First-principles data

With PBEsol, we obtain for ZnAlNO [No. 26] (remark: without LO-TO splitting) a highest phonon wavenumber at q = 0 (without LO–TO splitting) of 770 1/cm. With PBEsol, we obtain for KBiSe₂ [No. 160] (remark: without LO-TO splitting) a highest phonon wavenumber at q = 0 (without LO–TO splitting) of 159 1/cm. Calculations on MgCdSn₂P₂As₂ [No. 1] (uniaxial [100] strain of +3%) with PET-OMat-S (machine-learned potential) (remark: without LO-TO splitting) yield a highest phonon wavenumber at q = 0 (without LO–TO splitting) of 330 1/cm. With HSE06+D3, we obtain for GaBrI₂ [No. 12] (under 3 GPa pressure) (remark: without LO-TO splitting) a highest phonon wavenumber at q = 0 (without LO–TO splitting) of 294 1/cm. Calculations on SrIn₂P₂ [No. 194] with PBEsol (remark: without LO-TO splitting) yield a highest phonon wavenumber at q = 0 (without LO–TO splitting) of 277 1/cm. With rVV10, we obtain for AuPS₂ [No. 8] ([001] axis strained by +2.4%, remaining dimensions unchanged) (remark: without LO-TO splitting) a highest phonon wavenumber at q = 0 (without LO–TO splitting) of 621 1/cm. Calculations on HfGa₅ [No. 65] (cell parameters taken from HfAl₅) with r²SCAN (remark: without LO-TO splitting) yield a highest phonon wavenumber at q = 0 (without LO–TO splitting) of 206 1/cm. Calculations on B2 MgY [Pm-3m] with PBEsol (remark: without LO-TO splitting) yield a highest phonon wavenumber at q = 0 (without LO–TO splitting) of 229 1/cm. With LDA+U, we obtain for Mg₂CdZnTe₄ [No. 115] (+2% isotropic strain within the (110) plane) (remark: without LO-TO splitting) a highest phonon wavenumber at q = 0 (without LO–TO splitting) of 292 1/cm. Calculations on HfTaZnGa [No. 119] with r²SCAN (remark: without LO-TO splitting) yield a highest phonon wavenumber at q = 0 (without LO–TO splitting) of 218 1/cm. With PET-OMAD-S (machine-learned potential), we obtain for ZnMg₃ [No. 187] (remark: without LO-TO splitting) a highest phonon wavenumber at q = 0 (without LO–TO splitting) of 253 1/cm. With r²SCAN, we obtain for FrNa₂AsS₄ [No. 121] (+2.25% equibiaxial strain in (100), other strain components zero) (remark: without LO-TO splitting) a highest phonon wavenumber at q = 0 (without LO–TO splitting) of 395 1/cm.